Computed values

Q: What does optB88-vdW//rev-vdW-DF2 give for the bond scission of adsorbed CHCHO that gives C₂H₂* and O* on ruthenium (0001) (remark: the same calculation in rev-vdW-DF2 missed its lab check)?
A: The intrinsic activation energy of the surface step, from the adsorbed reactant is 1.07 eV.

Q: What does optB88-vdW//rev-vdW-DF2 give for the reaction Mo(CH2CHCH2)Cp(CO)2* → MoCp(CO)2* + CH2CHCH2* on Mo(110) (remark: the same calculation in rev-vdW-DF2 missed its lab check; it probably has a faster way to split; only an estimate, as no saddle converged)?
A: The intrinsic activation energy of the surface step, from the adsorbed reactant is 0.10 eV and the apparent activation energy relative to the gas-phase reactant is -4.75 eV.